DFT results

DFT-r2SCAN run on hydrogen interstitial close to the amorphous ZrO2/amorphous Al2O3 interface, host a-Al2O3, depth from interface 2: 4.7 Å, bonded neighbors: 1 O at q = +1, 2 Al at q = -1 (remark: one site in one model; its depth differs with its charge; the same calculation in HSE06 missed its lab check) finished: (+1/-1) charge transition level above the VBM of amorphous ZrO2 = 3.08 eV